Calculated properties

RPBE//rev-vdW-DF2 run on HCO on ruthenium(10-15) with a chd precoverage of 1.2 per nm², 1.69 nm² cell, chd: 1,3-cyclohexadiene (remark: the same calculation in rev-vdW-DF2 missed its lab check on clean surfaces) finished: reaction energy to form it from the gases CH4, H2O and H2 = 1.97 eV
r2SCAN on r2SCAN+rVV10 geometries run on sulfur-doped 2H-MoTe2 (P63/mmc) at a doping level of 2.6×10²⁰ atoms/cm³ (1% Te-site substitution), layered bulk crystal, periodic neutral dopants, pristine r2SCAN+rVV10 cell, no SOC (remark: not checked against measurements) finished: host-core-aligned shift of the valence band maximum (VBM) with doping = 0.009 eV, spectral weight retained by the valence band edge = 99 %, S-projected weight of the valence-band edge = 0.5 %, conduction-band shift ΔE_c relative to the undoped crystal, aligned at the host cores = 0.007 eV, Bloch character retained by the conduction band edge = 99 %, S-projected weight of the conduction-band edge = 0.2 %
r2SCAN+rVV10 run on SiMe3(NMe2) adsorbed on AlN(10-10), with one F on each top Al and one H on each top N, adsorbed as the whole molecule, 1.08 per square nanometre finished: Bader net charge on the adsorbed molecule or its fragments = 0.04 e, E_vac(after adsorption) − E_vac(before adsorption) = -0.29 eV
DD-RSH-CAM run on ferroelectric LiTaO3 (#161), point defect Se_O (remark: a further charge may be stable) finished: highest stable charge q = 4 e, lowest stable charge state = 0.00 e
r2SCAN molecular dynamics run on bare α-Al2O3(0001) treated so that O is replaced by 2 F (5.1 per nm²), recoil ejection of AlF from the surface, outward-normal kick to the whole AlF group incl. shared ligands, 2 Al-O, 2 Al-F and 1 F-Al bonds to the surface, Al 1.70 Å below the highest atom, 1.37 nm² cell, 0 K, one trajectory, 16.07 eV recoil, departing fragment = kicked atoms plus ligands that stayed on them, minus any that broke away finished: sphere-projected magnetic moment of the leaving fragment at 76.22 fs = 0.30 Bohr magnetons, sphere-projected magnetic moment of the leaving fragment at 92.31 fs = 0.33 Bohr magnetons, sphere-projected magnetic moment of the leaving fragment at 114.27 fs = 0.32 Bohr magnetons, sphere-projected magnetic moment of the leaving fragment at 153.56 fs = 0.19 Bohr magnetons
r2SCAN+rVV10//rev-vdW-DF2 run on Cu(CH3CH(CH2)CH3)(ads) → Cu(ads) + CH3CH(CH2)CH3(ads) on η2-CuAl(001) (mixed Al/Cu termination, cell axes ordered b < c < a) (remark: the same calculation in rev-vdW-DF2 missed its lab check) finished: barrier height from the adsorbed reactant to the transition state = 0.86 eV
DFT-PBEsol run on bare Mo(110) surface, band of the antisymmetric C-H stretch of CH3 bonded to three Mo (one mode per cell) at the reacting site after the step OMe* → O* + CH3* (earlier: OMe is adsorbed alone), slab model with a cell area of 1.1 nm² (remark: not checked against measurements; the product may have lower forms) finished: absolute IR intensity A per cell (E-field perpendicular to the surface) = 0.0 km/mol
transition-state theory with Eckart tunneling on r2SCAN-D4//ωB97X-D3(BJ) run on abstraction reaction HfCl4 + GeH3 → HfCl3 + GeH3Cl in the gas phase (remark: not checked against measurements; a lower saddle may exist; strong spin-orbit coupling is left out) finished: log10 rate constant (cm3 molecule-1 s-1, 100 °C, high-P limit) = -23.8, log10 rate constant (cm3 molecule-1 s-1, 200 °C, high-P limit) = -21.6, log10 rate constant (cm3 molecule-1 s-1, 300 °C, high-P limit) = -20.1, log10 rate constant (cm3 molecule-1 s-1, 400 °C, high-P limit) = -19.0
DFT-PBEsol run on single Ru adatom on hydroxylated monoclinic HfO2(-111), with 2.3 terminal OH and 2.3 bridging OH per nm², adsorption only, no surface reaction (remark: the same calculation in r2SCAN+rVV10 missed its lab check; the intact adatom is only metastable) finished: adatom adsorption energy vs. free atom, sign chosen so that positive means bound = 3.20 eV
G0W0@ωB97X-D3(BJ)//ωB97X-D3(BJ) run on gaseous Ga(NMe2)3, name: tris(dimethylamido)gallium (remark: not checked against measurements) finished: binding energy of occupied level 8, counted from the highest, with levels of like energy grouped = 15.2 eV, binding energy of occupied level 9, counted from the highest, with levels of like energy grouped = 15.7 eV, binding energy of occupied level 10, counted from the highest, with levels of like energy grouped = 16.7 eV, binding energy of occupied level 11, counted from the highest, with levels of like energy grouped = 19.7 eV, binding energy of occupied level 12, counted from the highest, with levels of like energy grouped = 20.2 eV, binding energy of occupied level 13, counted from the highest, with levels of like energy grouped = 22.5 eV
hybrid DFT (HSE06) run on zircon (ZrSiO4), point defect Vac_Zr, charge -1, spin 1/2, about C1 symmetry, nucleus: O with 1 Si at 1.61 Å and 2 Zr at 2.14 to 2.29 Å, 2.75 Å from the atom with the most spin (remark: this charge is never the stable one; the state is in doubt) finished: ¹⁷O A_iso = -1.17 MHz, anisotropic ¹⁷O hyperfine coupling constant b (A∥ = a + 2b) = -4.12 MHz, ¹⁷O C_Q = -2.82 MHz, η = 0.82, N↑ − N↓ in the atom's Voronoi cell = 0.021 electrons, integrated p spin density inside the atomic PAW sphere = 0.019 electrons
r2SCAN+rVV10 run on amorphous Si2N2O terminated with 1.7 NH2, 3.4 OH and 3.4 NH groups per nm², etch step (*O)2Si(OH)2 + H2O(g) → (*O)Si(OH)3 + *OH (H2O breaking the Si-O back bond, with a neighbouring group of the surface as the proton's relay; once the site has reacted with 1 H2O), initial d(Si-O) = 1.60, 1.63, 1.63, 1.63 Å at the reacting Si, 1.63 Å bond broken, cell area 1.18 nm² (remark: this method missed its lab check on barriers; its edge-sharing tetrahedra may be unusually reactive; one patch of a glass that a learned potential made; one site of one small amorphous model; the surface is metastable, as it has a lower form) finished: activation barrier relative to the adsorbed reactants = 1.16 eV, energy of the transition state with respect to the infinitely separated reactants = 0.37 eV, reverse activation energy from an intermediate = 0.88 eV, overall E_a (max. rise from any state to a later state) = 1.16 eV
r2SCAN ΔSCF run on amorphous oxide of Ga and Zn in the atomic ratio 1:1, O atom (of a hydroxyl; neighbours Zn at 1.96 Å (which has 3 O), Zn at 2.13 Å (4 O), Zn at 2.25 Å (4 O); H at 0.984 Å; 0.98 Å from the defect) at an O vacancy holding two H (charge +2; as one H on metal and a hydroxyl; the missing O was bonded to 1 Ga and 2 Zn; nearest metals Ga at 1.7 Å, Zn at 2.1 Å, Zn at 2.1 Å, Zn at 2.9 Å and Zn at 3.8 Å) (remark: a learned potential made the glass; without the cell's charged background, about 0.2 eV higher per unit of positive charge) finished: XPS chemical shift ΔE_b of the O 1s level relative to its mean in the defect-free film = 1.67 eV
r2SCAN+rVV10 on rescaled rev-vdW-DF2 geometries run on interstitial H in the Cu(100) subsurface, H coverage 15.4 atoms/nm² (9 per cell), most weakly bound atom at its most stable subsurface site within 2.15 Å of the surface, the rest staying adsorbed (remark: the same calculation in rev-vdW-DF2 missed its lab check on pure metals; a host atom moved far off its site; metastable, as a structure with another adatom moved lies lower) finished: energy difference ΔE with respect to H at the surface adsorption site = 0.05 eV
r2SCAN+rVV10 run on P_Se in free-standing monolayer 2H-WSe2 under 2% biaxial tensile strain (remark: the carrier is lower when delocalised; such values missed their lab check) finished: charge-state transition level (+1/0) referenced to the VBM = -0.34 eV, charge-state transition level (+1/0) under the CBM = 1.79 eV, Fermi-level position of the +1/0 charge-state transition, with the vacuum level as zero = -5.78 eV
hybrid DFT (HSE06) run on W on Hf's site near the interface of monoclinic HfO2(001) on amorphous SiO2, m-HfO2, 1.1 Å from interface 2, 7×O coordination (remark: one site in one model; includes a wider rearrangement of the stack; this method missed its lab check; includes rebonding) finished: VBM-referenced vertical level of monoclinic HfO2, charge -2 to -1 = 3.40 eV, ionic relaxation energy in charge state -1 after a vertical transition from charge state -2 = 2.00 eV, ΔQ (-1/-2) = 18.3 amu^½ Å